Computed values

Crystal  Symmetry  Method  Crystal density [g/cm^3]  Energy relative to competing phases [meV per atom]  E$_{coh}$ [eV atom⁻¹]
Al$_{4}$Te$_{3}$SBr$_{4}$  No. 1  r2SCAN+rVV10  3.68  31  3.56